Computed values

Ti$_{5}$Si$_{3}$ in No. 193, point defect $\mathrm{Ru_{Si}}$ / optB86b-vdW on r2SCAN geometries (remark: not checked against measurements) / E$_{sol}$(Ru), μ_Ru = E$_{bulk}$(Ru), μ_Si = E$_{bulk}$(Si): 1.75 eV
amorphous SiO$_{2}$ with 4.1 OH/nm², reaction O-H* + Hf(MeCp)2Me(OMe) → O-Hf(MeCp)2(OMe)* + CH4 (Hf(MeCp)2Me(OMe) = methoxo(methyl)bis(methylcyclopentadienyl)hafnium) at a full inhibitor layer of butylphosphonic acid (bound by BuPO3H2 + OH* → PC4H10O3* + H2O; 3.4 per nm²), less one molecule per cell,, in-plane cell area 1.45 nm², pressure of the gas 10 Pa / transition-state theory on optB88-vdW//r2SCAN+rVV10 (remark: not checked against measurements; a spectator ligand has slipped on or left its metal; one patch of a glass that a learned potential made; the slab has a lower form; with estimated vibrations) / log₁₀ of the net reaction rate per surface site (s⁻¹) at 150 °C, side reactions ignored: -4.1 / log₁₀ of the net reaction rate per surface site (s⁻¹) at 250 °C, side reactions ignored: -4.0 / log₁₀ of the net reaction rate per surface site (s⁻¹) at 350 °C, side reactions ignored: -3.9
isolated Cu adatom on a pseudomorphic Mo monolayer on W(110) / transition-state theory on RPBE with r2SCAN+rVV10's prefactor (remark: not checked against measurements; the added element's arrangement is assumed) / hop frequency per pathway in the easiest direction at 25 °C: 4.2e+08 s⁻¹ / hop frequency per pathway in the easiest direction at 100 °C: 2e+09 s⁻¹ / hop frequency per pathway in the easiest direction at 250 °C: 1.1e+10 s⁻¹ / hop frequency per pathway in the easiest direction at 400 °C: 3e+10 s⁻¹
gaseous SiH(NSi2H6)⁺, doublet, cation of: (disilylamido)hydridosilicon / ωB97X-D3(BJ) / central-atom Hirshfeld charge q(Si): 0.69 e / Hirshfeld charge on the terminal H atom bonded to the central Si: 0.03 e / Hirshfeld charge on the disilylamido ligand: 0.28 e / Hirshfeld spin population on the central Si atom: 0.75 / spin population (Hirshfeld) of the terminal hydrogen attached to the central silicon: 0.14 / Hirshfeld spin population on the disilylamido ligand: 0.11
gas-phase DEA channel CHF=CF + e⁻ → C$_{2}$HF⁻ + F, parent molecule: 1,2-difluorovinyl radical / r2SCAN-D4//ωB97X-D3(BJ) (remark: not checked against measurements) / 0 K thermochemical limit for the reaction: 2.72 eV
4H-SiC, nearest-neighbor $\mathrm{As_{Si}}$–$\mathrm{C_{i}}$ pair, 4H polytype, charge -1, on the Si site with 4 C at 1.89 to 1.90 Å, atom: As with 4 C at 1.74 to 1.94 Å, part of the defect / r2SCAN ΔSCF (remark: such values missed their lab check) / As 3d BE shift referenced to the arsenic-on-silicon defect with charge +1: -1.91 eV / initial-state component of the As 3d XPS chemical shift, referenced to arsenic substituting for silicon in the +1 charge state: -1.78 eV / core-hole screening contribution to the As 3d binding-energy shift with respect to substitutional As_Si with charge +1: -0.13 eV
clean m-WO$_{3}$(001), etch step CH3F(g) → CH3 (on 1 O) + F (on 1 W) (CH3F breaking its C-F bond), cell area 1.08 nm² / HSE06-D3(BJ)//r2SCAN+rVV10 (remark: not checked against measurements) / pre-reaction adsorption energy, negative for a bound state: -0.63 eV / reaction energy relative to the separated reactants: -0.42 eV
polar orthorhombic (Pca21) Hf$_{0.5}$Zr$_{0.5}$O$_{2}$ with Ti on 6.25% of the cation sites, (111) layer under equibiaxial strain of -3%, one Hf$_{15}$Zr$_{15}$Ti$_{2}$O$_{64}$ special quasi-random cell, domain-wall-free polarization reversal through the tetragonal phase / r2SCAN+rVV10 (remark: this method missed its lab check; real films switch at far lower fields) / E$_{c}$,int from the path's maximum slope, forward direction: 8.9 MV/cm / intrinsic coercive field from max. dE/dP along the path, backward switching: 9.6 MV/cm